Crystal; Space group; Case; Theory; Remark; Result
C2TaW; -; film with its surfaces parallel to the (11-20) planes, thickness: approx. 7 Å; HSE06; -; vacuum work function 4.4 eV
In8N3P2As3; Pm; S substituting for P (site 2 of 2), 1 in 4; r2SCAN; -; "length of lattice vector a 6.894 angstrom; lattice parameter b 3.990 angstrom; unit cell dimension c 13.30 angstrom; mean dopant–neighbour distance over the 4 closest atoms 2.639 angstrom; ΔV/V (per-atom volumes) 0.288 %"
1T-TaS2; P-3m1; Sb substituting for Ta, 1 in 9; rVV10; -; DOS near E_F (about ±0.4 eV) 0.430 states/eV per atom
wurtzite CdS; P63mc; Ni substituting for Cd, 1 in 18; LDA; -; "net magnetic moment of the simulation cell (spin only) 2 μB; largest local magnetic moment (spin contribution) 1.227 μB"
orthorhombic Mo3NbTa4; Pmmm; -; TM; -; DOS near E_F (about ±0.4 eV) 0.959 states/eV per atom
orthorhombic AuMg2Y(100) surface; Cmcm; film thickness 10.9 Å; HSE06; -; DOS near E_F (about ±0.2 eV) 0.523 states/eV per atom
NbIr8; I4/mmm; (110) surface, 17.4 Å film; HISS; -; vacuum work function 5.3 eV
tetragonal MgNbPt2(110) surface; P4/mmm; film thickness 10.1 Å; WC; -; vacuum work function 4.5 eV
Ca2Ir2InSn3; Cm; neutral Sn-on-Ca antisite (next to 2 In, 3 Ir and 8 Sn), 32-atom cell, from the pure elements; PET-OMat-S (machine-learned potential); -; E_form 1.6 eV
orthorhombic AuLa; Pnma; -; PBEsol; -; DOS near E_F (about ±0.2 eV) 0.809 states/eV per atom
cubic Ir3Ru(111) surface; Pm-3m; film thickness 8.8 Å; r2SCAN; doubtful; DOS near E_F (about ±0.2 eV) 1.071 states/eV per atom
tetragonal Ni5Sc4Sr(110) surface; P4/mmm; film thickness 4.5 Å; HSE06; -; DOS near E_F (about ±0.2 eV) 0.545 states/eV per atom
CoNi2Se4; C2/m; (001) surface, 15.9 Å film; HSEsol; doubtful: it includes the strain energy of another functional's geometry; surface energy σ 1.0 J m-2
tetragonal Ir8V; I4/mmm; -; MACE-MPA-0 (machine-learned potential); without LO-TO splitting; maximum zone-center phonon frequency (no LO-TO splitting) 211 1/cm
monoclinic AgGaTe3Zn(010) surface; Cm; film thickness 8.7 Å; PBEsol; -; CBM depth below vacuum 3.8 eV
AlCuV; -; film with its surfaces parallel to the (001) planes, approx. thickness 8 Å, Ag instead of the outermost Cu; HSE06; -; DOS near E_F (about ±0.2 eV) 0.476 states/eV per atom
K2LiBO3; #5; zinc incorporated on the boron sublattice, 1 in 4; PBEsol; -; "net magnetic moment of the simulation cell (spin only) 1 μB; largest local magnetic moment (spin contribution) 0.233 μB"
trigonal Al5As3InP3; P3m1; Sn_{Al} (site 4 of 5), 20% Sn doping; r2SCAN; -; "length of lattice vector a 3.748 angstrom; unit cell dimension c 18.63 angstrom; mean dopant–neighbour distance over the 8 closest atoms 2.897 angstrom; ΔV/V (per-atom volumes) 5.939 %"
tetragonal BaSrTe2(110) surface; P4/mmm; film thickness 17.0 Å; rev-vdW-DF2; -; calculated energy gap 1.7 eV
tetragonal Ba2GeO4(001) surface; I4/mmm; film thickness 19.4 Å; PBEsol; -; calculated energy gap 2.2 eV
orthorhombic AlBP2(100) surface; Pmn21; film thickness 5.2 Å; HISS; -; ionization potential 6.2 eV
monoclinic CdTe4Zn3(010) surface; Cm; film thickness 6.5 Å; CHGNet 0.3.0+D3(BJ) (machine-learned potential); -; surface energy σ 0.3 J m-2
rhombohedral GeI2La2; R-3m; 2D form, 3 layers thick; r2SCAN+D3(BJ)-ATM; -; effective mass of electrons 0.31 m_e
KBH4; P42/nmc; (001) surface, 9.8 Å film; HSE06; -; surface energy σ 0.1 J m-2
orthorhombic AsMgSb; Cmc21; -; r2SCAN; -; formation energy from the elements -0.3 eV/atom
tetragonal SiZr2; I4/mcm; Ni_{Zr}, 1/16 substitution; HSEsol; -; DOS near E_F (about ±0.4 eV) 0.475 states/eV per atom
stannite-type Cu2HgSiTe4; -; -; B3LYP; -; "calculated widest gap in the density of states around E_F 1.257 eV; calculated E_gap (HOMO-LUMO) 1.257 eV"
Cd5S3Se2; Imm2; -; r2SCAN; -; V/N 27 Å³ per atom
tetragonal BIr4Mg2Sc2(101) surface; I4/mmm; film thickness 18.7 Å; r2SCAN+SOC; doubtful: it includes the strain energy of another functional's geometry; surface energy σ 1.6 J m-2
Rb2VCl4Br2; I4/mmm; -; MACE-MPA-0 (machine-learned potential); -; lowest zone-center optical phonon frequency (negative if imaginary) 17.92 1/cm
orthorhombic SnTa5; Cmmm; -; MS-B86bl; doubtful: it includes the strain energy of another functional's geometry; formation energy from the elements 0.0 eV/atom
tetragonal BaLa2Mn2O7; I4/mmm; V_{Mn}^0, 24-atom simulation cell; r2SCAN; -; "DOS near E_F (about ±0.4 eV) 0.243 states/eV per atom; electron spin polarization in an energy window around E_F 74.96 %; net magnetic moment of the simulation cell (spin only) 9 μB; largest local magnetic moment (spin contribution) 2.660 μB"